Computed values

- tetragonal As4 Cd3 Li2 Si1 in I-42m, no. 121: LAK calculated excess of the least direct gap over the band gap in LAK 0.00 eV